bare, distorted (100) surface of cubic TaN, surface N atom (bonded to 2 Ta, and to Si of the adsorbate; 0.9 Å above the adsorbate-free surface's top heavy atom) beside reacted SiH3 (split into SiH (on N and Ta) and 2 × H (on Ta)), coverage 0.65 × 10¹⁴ cm⁻² / RPBE ΔSCF on r2SCAN+rVV10 geometries (remark: its lab check passed, but had no case like this; the thin slab distorts; the surface is metastable, as it has a lower form; the slab is probably too thin, so it may be 0.4 eV off; other products may be lower) / EB(N 1s) (EF = 0, calibrated to one experimental line): 396.53 eV / nitrogen 1s core-electron binding energy shift (ΔCEBE) from the same level in the substrate: -1.92 eV
0.25 ML O(fcc)/Ir(111)-(2×2), N atom (bonded to H and 2 C, and to Ir of the surface) of intact adsorbed HNEtMe, coverage 0.98 × 10¹⁴ cm⁻² / r2SCAN ΔSCF on r2SCAN+rVV10 geometries (remark: its lab check passed, but had no case like this) / EB(N 1s) (EF = 0, calibrated to one experimental line): 399.64 eV
bare β-Si3N4 (0001) surface, N atom (bonded to 2 C and Hf) of intact adsorbed Hf(NEtMe)4, coverage 0.67 × 10¹⁴ cm⁻² / r2SCAN ΔSCF on r2SCAN+rVV10 geometries (remark: its lab check passed, but had no case like this; the surface is metastable, as it has a lower form; partly dissociated, with a bond stretched by over 18%) / N 1s core-level binding energy (CLBE, from the surface's pre-adsorption vacuum level, aligned to one measured peak): 403.27 eV / nitrogen 1s core-electron binding energy shift (ΔCEBE) from the same level in the substrate: 0.63 eV / initial-state component of the N 1s binding energy shift with respect to the substrate line: 0.57 eV / relaxation contribution to the N 1s chemical shift with respect to the substrate peak: 0.06 eV
Si(100)-(2×1):H with H–Si–Si–H dimers, N atom (in C5H12CuNO; bonded to 3 C and Cu) of the adsorbed product of the step Si-H* + Cu(dmap)2 → Si-Cu(dmap)* + Hdmap (dmap = 1-dimethylamino-2-propoxo), coverage 0.85 × 10¹⁴ cm⁻² / r2SCAN ΔSCF on r2SCAN+rVV10 geometries (remark: its lab check passed, but had no case like this; the product may have lower forms) / N 1s core-level binding energy (CLBE, from the surface's pre-adsorption vacuum level, aligned to one measured peak): 404.68 eV